First-principles data

When an O atom (bonded to 1 In and 3 Ga at 1.95 to 2.38 Å) in amorphous indium-gallium oxide (2:1 In:Ga) (pristine structure from quench run 8) is calculated with DFT-r2SCAN (remark: such values missed their lab check; a learned potential made the glass), the ¹⁷O quadrupole coupling C_Q (eQV_zz/h) is -2.20 MHz and the quadrupolar asymmetry parameter η_Q is 0.84. We ran rev-vdW-DF2 on the band of the C-H stretch of CH bonded to two C and Ru (the lower in wavenumber of 2 such; 2 modes per cell) at the reacting site after the step Ru(chd)(CO)3 → Ru(chd)(CO)2* + CO (chd = 1,3-cyclohexadiene) on β-Si₃N₄(0001) with surface densities of 6.0 nm⁻² for NH₂ and 6.0 nm⁻² for NH (cell covering 1.5 square nanometres) (remark: not checked against measurements; the product may have lower forms) and found that its infrared intensity I_⊥ (per cell, field perpendicular to the surface plane) is 0.4 km/mol. When the oxidative attack of H₂O₂ together with HF on the Si–Si bond of the silicon model cluster Si(SiH₃)₂F-SiH₃ in water (3 extra explicit H2O, preassociated etchant at 1 mol/L, multistep oxidation) is calculated with LC-ωPBE-D3(BJ)/SMD//B3LYP-D4 (remark: this method missed its lab check), the G(reactant complex) − G(separated reactants) at 25 °C is 21.4 kJ/mol, the ΔG at 25 °C from the separated reactants to the first transition state (Si–O bond formation with hydrogen transfer) is 47.3 kJ/mol, the relative Gibbs energy of the intermediate adduct (25 °C, separated reactants taken as zero) is 48.3 kJ/mol, the Gibbs free energy of TS2 (Si–O bond formation, Si–Si and O–O bond cleavage, 3 H transfers) relative to the separated reactants at 25 °C is 106.2 kJ/mol and the G_rel of the product complex (25 °C, reference: infinitely separated reactants) is -488.8 kJ/mol. When C_Si-Coᵢ in Si (ground-state configuration in each charge state) is calculated with DFT-HSE06, the V_rel (q = 0) is -23.9 Å³, the biaxial strain coefficient of the defect formation energy ((001) plane, tensile positive), lowest value over all orientations, charge state 0 is 151 meV/%, the maximum dE_f/dε over defect orientations for biaxial tensile strain in the (001) plane, charge state 0 is 250 meV/%, the strain sensitivity of the defect formation energy under [110] uniaxial tensile stress, signed minimum over orientations (q = 0) is 71 meV/% and the rate of change of the formation energy with uniaxial-stress tensile strain along [110], q = 0, highest value over orientations is 137 meV/%. When hydrogen interstitial defect in a-In-W-O, In/W = 5/1 (165-atom model no. 6) is calculated with HSE06 (relaxed in HSE06) + transition-state theory with r2SCAN prefactors (remark: a learned potential made the glass; the activation energy is too high, to judge by measurements on In-Ga-Zn oxides), the activation energy E_a for diffusion of the defect with charge +1 between 100 and 400 °C is 1.45 eV and the Arrhenius pre-exponential of the diffusivity as log10(D_0 in cm²/s), q = +1, T = 100–400 °C is 0.1. When the point defect Pb_Ga in ZnInGaO₄ in R3m, rhombohedral (ordered host, 1×10²⁰ defects per cm³ in charge state +1, excluding free-carrier scattering) is calculated with HSE06 (partly with r2SCAN force constants) + T-matrix and Boltzmann transport (remark: the same calculation in r2SCAN missed its lab check on dopants that give free carriers; the defect's scattering is probably a little low; the real, disordered material conducts heat much less well), the average phonon-defect scattering rate at 0.5 THz due to force-constant changes only is 0.0053 ns⁻¹, the average phonon-defect scattering rate at 1 THz due to force-constant changes only is 0.082 ns⁻¹, the average phonon-defect scattering rate at 1.5 THz due to force-constant changes only is 0.46 ns⁻¹, the average phonon-defect scattering rate at 2 THz due to force-constant changes only is 2.2 ns⁻¹, the average phonon-defect scattering rate at 3 THz due to force-constant changes only is 28 ns⁻¹ and the average phonon-defect scattering rate at 4 THz due to force-constant changes only is 27 ns⁻¹. When a CeO₂(110) slab in Fm3̄m, cubic (fluorite-type structure, 15.4 Å slab, stepped termination in a 3.85 × 10.88 Å cell, O atom 1.89 Å below the outermost atom) is calculated with DFT-r2SCAN (remark: may depend on the slab's thickness), the Bader charge is -1.17 e and the shortest O-Ce interatomic distance is 2.187 Å. We ran HISS on Be on C's site next to interstitial H in C in Fd-3m (net spin 1 μB at charge 0 and 0 μB at charge -1) (remark: from an extrapolated curve; such barriers missed their lab check, and real ones can be far lower) and found that its ΔE_b for hole capture, q = -1 (classical, from potential energy curves along the configuration coordinate) is 0.50 eV.